compound & system & theory & remark & result \\
\hline
SiH adsorbed on the Ru(10$\bar{1}$5) surface & - & optB88-vdW//rev-vdW-DF2 & the same calculation in rev-vdW-DF2 missed its lab check & formation energy (against SiH4(g) and H2(g)) -2.31 eV \\
oxygen vacancy in amorphous InGaZnO$_{4}$ (cooling rate 3 K/ps) & averaged over sites, E$_{F}$ = CBM, ½O$_{2}$ reference & HISS & a learned potential made the glass; not checked against measurements; some of its traps are shallow in r2SCAN, and may ionise in a larger cell & formation energy (charge 0) 3.94 eV \\
CHCO adsorbed on the Mo(110) surface & - & r2SCAN+rVV10//rev-vdW-DF2 & the same calculation in rev-vdW-DF2 missed its lab check & formation energy (against CH4(g), H2O(g) and H2(g)) 1.38 eV \\
CH$_{2}$CHCHC adsorbed on the Rh(211) surface & - & optB88-vdW//rev-vdW-DF2 & the same calculation in rev-vdW-DF2 missed its lab check & formation energy (against CH4(g) and H2(g)) 2.78 eV \\
COH adsorbed on the Ir(111) surface & - & optB88-vdW//rev-vdW-DF2 & the same calculation in rev-vdW-DF2 missed its lab check & formation energy (against CH4(g), H2O(g) and H2(g)) 0.83 eV \\